Simulation summary

Formula & Space group & System & Theory & Remark & Result \\
\hline
H diffusion along the coincidence interface of Rh(111) with two sheets of graphene & - & matched at 13:16 surface cells, rotated by 13.9°, graphene strained by -1.6% and -1.6% & rev-vdW-DF2 & the same calculation in r2SCAN missed its lab check; an idealized interface & substitutional hydrogen energy relative to the most stable hydrogen state there 1.29 eV; energy of the H interstitial relative to the lowest-energy H configuration there 0.00 eV \\
bare β-Si3N4 (0001) surface & - & C atom (bonded to 3 H and C; C-C 1.51 Å) of intact adsorbed GaEt3, coverage 0.67 per nm² & PBEsol ΔSCF on r2SCAN+rVV10 geometries & its lab check passed, but had no case like this; the surface is metastable, as it has a lower form; partly dissociated, with a bond stretched by over 18%; at best metastable, as a reacted form is lower & BE(C 1s) relative to E_vac of the surface prior to adsorption (single-line experimental calibration) 291.17 eV \\
initially bare α-Al2O3(1-102), after adsorbing 0.8 HF per nm² & - & 1.22 nm² cell & r2SCAN+rVV10 & from a provisional projection & initial-state average ICOHP of the back bonds to Al left unbroken, for surface O that gains 1 added H neighbors -5.51 eV; ⟨ICOHP⟩ of intact O–Al backbonds, after modification, surface O with 1 added H -3.87 eV \\
zb-ZnS(110), bare & - & etch step CH3Cl(g) → CH3 (on 1 S) + Cl (on 1 Zn) (CH3Cl breaking its C-Cl bond), 1.22 nm² cell & RPBE//r2SCAN+rVV10 & not checked against measurements & activation barrier relative to the adsorbed state 1.12 eV; TS energy relative to separated reactants 1.17 eV; Ea,rev 1.07 eV; overall barrier (largest rise from any state to a later one) 1.17 eV \\
monoclinic HfO2 & P21/c, monoclinic & O-site vacancy next to a Hf-site vacancy, on the O site with 3 Hf neighbours at a mean 2.08 Å, net spin 0 μB at charge -2 and 1 μB at charge -3, in a metastable form at charge -2 & HSE06 & such values missed their lab check & reorganization energy in charge state -2, from the optimized geometry of charge state -3 1.21 eV; dimensionless Huang–Rhys coupling constant S for the defect relaxing in charge state -2 from its charge -3 geometry 40; effective phonon energy ħΩ in charge state -2, along the -2/-3 configuration coordinate 25 meV; reorganization energy in charge state -3, from the optimized geometry of charge state -2 1.11 eV; dimensionless Huang–Rhys coupling constant S for the defect relaxing in charge state -3 from its charge -2 geometry 37; effective phonon energy ħΩ in charge state -3, along the -2/-3 configuration coordinate 24 meV \\
Rh(CH2CHCH2)(CO)2* → Rh(CH2CHCH)(CO)2* + H* on Si-terminated RhSi(011) (MnP type, b < a < c) with 20.2 Rh nm⁻² preadsorbed & - & 1.58 nm² cell & RPBE//rev-vdW-DF2 & the barrier may be too high, as the path starts above the reactants' lowest state; it binds differently on the clean surface & transition-state destabilisation relative to the clean surface, both energies referenced to the gas (positive = less stable) -1.84 eV \\
monoclinic Al7BN8 & Cm, monoclinic & Ta at the Al position, an ordered alloy, on the 4b site with 4 N neighbours at a mean 1.90 Å & G0W0 from r2SCAN + r2SCAN relaxation energies & spin-orbit coupling matters here, and is left out; less sure for a partly filled d or f shell; a charge may not be stable; the carriers may be the host's own; the host's gap may be too narrow; not converged with the cell's size; not checked against measurements & charge-state transition level (-1/-2) referenced to the VBM 5.15 eV \\
(Be, Si) co-doped layered hexagonal GaN with 12.5% Be and 12.5% Si on the cation sites, layers held flat & - & stress-free, one quasi-random Ga36Be6Si6N48 cell & r2SCAN+rVV10 & not checked against measurements & ΔE relative to wurtzite 469.0 meV per formula unit \\
Ti-doped 3C-SiC (F-43m) with 3.12% of the C sites substituted (1.5×10²¹ cm⁻³) & - & periodic array of neutral dopants, at the undoped r2SCAN lattice, site symmetry 3m, no spin-orbit coupling & r2SCAN & not checked against measurements; the conduction band edge is ill-defined & change in energy on doping of the lowest level arising from the conduction band edge splitting -0.747 eV; spectral weight of the lowest sublevel of the split CBM 12 %; energy of the second-lowest split conduction-band-edge level in the doped crystal relative to the undoped edge -0.509 eV; spectral weight of the second-lowest level formed by splitting of the conduction band edge Ec 20 %; doping-induced shift of the third-lowest sublevel of the split conduction band edge 0.202 eV; percentage spectral weight of the third-lowest split CBM level 50 % \\
rhombohedral BaTiO3 & - & interstitial Mo atom & r2SCAN with HSE06 band edges & a lower state may be missing; an unsure finite-size correction; the guest may have taken a host atom's site & ZPL energy for hole capture by the +5 charge state 2.10 eV; Franck-Condon shift dFC for capture of a hole by a center of charge +5 0.65 eV; PL band width W(300 K) for hole capture by the +5 state 0.57 eV \\
lanthanum and phosphorus co-doped Hf0.5Zr0.5O2, monoclinic P21/c polymorph, 9.38% and 9.38% of cation sites respectively & - & stress-free, one quasi-random Hf13Zr13La3P3O64 cell & r2SCAN & not checked against measurements & mean electronic dielectric constant 4.44 \\
diffusion of the pair of substitutional Ni and a vacancy on Ti sites in bulk C54 TiSi2 & - & - & r2SCAN & not checked against measurements & Em 4.02 eV \\
C & Fd-3m & interstitial Na, charge -1, no free-carrier scattering, 1e20 defects/cm³, 300 K, relaxation-time approximation & r2SCAN + T-matrix and Boltzmann transport & this method missed its lab check on dopants that give free carriers & 50% accumulation frequency of the lattice thermal conductivity 3.7 THz; phonon mean free path at 50% cumulative thermal conductivity 2700 nm \\
elementary step N$_2$H$_4$* → NH$_2$NH* + H* on C$_6$H$_6$-covered Mo(110) with 1.7 preadsorbed C$_6$H$_6$ per nm² & - & A = 1.75 nm² & r2SCAN+rVV10//rev-vdW-DF2 & the same calculation in rev-vdW-DF2 missed its lab check on clean surfaces' barriers; the clean surface's cell may differ in width & transition-state destabilisation relative to the clean surface, both energies referenced to the gas (positive = less stable) 0.30 eV \\
cubic Y2O3 & - & interstitial H atom next to N at the O position, charge 0, C1 symmetry, atom: the defect's H, with 1 N and 3 Y as neighbours & r2SCAN & - & maximum eigenvalue of the atom's 3×3 on-site Hessian block (all other atoms frozen) 37.3 eV/Å²; on-site force constant along the intermediate principal axis (all other atoms fixed) 2.91 eV/Å²; self-force constant along the softest principal axis with the rest of the lattice frozen 1.78 eV/Å²; harmonic ZPE(H) − ZPE(D) 84 meV \\
reaction Cu(hfac)(vtms)* → Cu(hfac)* + vtms* on Al/Cu-terminated θ-CuAl2(101) & - & hfac: hexafluoroacetylacetonate, vtms: vinyltrimethylsilane, SiC5H12 & harmonic transition-state theory on r2SCAN+rVV10//rev-vdW-DF2 & the same calculation in rev-vdW-DF2 missed its lab check on barriers & base-10 logarithm of the forward reaction rate constant in s⁻¹ at 200 °C 10.4; base-10 logarithm of the forward reaction rate constant in s⁻¹ at 300 °C 10.9; base-10 logarithm of the forward reaction rate constant in s⁻¹ at 400 °C 11.3; log10 of the reverse rate constant in s⁻¹ at 300 °C, per site at unit coverages 2.5; log10 of the reaction probability per gas-surface collision at 300 °C 0.0 \\